compound	theory	frequency of the strongest IR mode [cm-1]	absolute infrared intensity of the most intense band [km/mol]	total IR intensity [km/mol]	wavenumber of the highest-lying longitudinal polar phonon [cm-1]
orthorhombic strontium plumbate	DFT (r2SCAN)	318	539	3898	594